Bi8Te3 (space group R-3m), -0.5% biaxial strain in the (0001) plane
functional: r²SCAN
energy relative to the unstrained cell: 0.364 meV/atom
mean in-plane stress, positive in tension: -0.319 GPa

Ag5Au2 (space group I4/mmm), +2% biaxial strain in the (100) plane, other dimensions held
functional: HSE
energy relative to the unstrained cell: 9.683 meV/atom
mean in-plane stress, positive in tension: 4.153 GPa

Ba2LaRuO6 (space group R-3), uniaxial strain ε = +3% along [0001]
functional: MACE-MPA-0+D3(BJ) (machine-learned potential)
energy relative to the unstrained cell: 4.061 meV/atom
uniaxial stress, positive in tension: 2.542 GPa

ordered CoSi<sub>0.5</sub>Ge<sub>0.5</sub> (space group Cm), +1.6% [001] uniaxial strain
functional: MACE-MPA-0 (machine-learned potential)
energy relative to the unstrained cell: 2.267 meV/atom
uniaxial stress, positive in tension: 3.552 GPa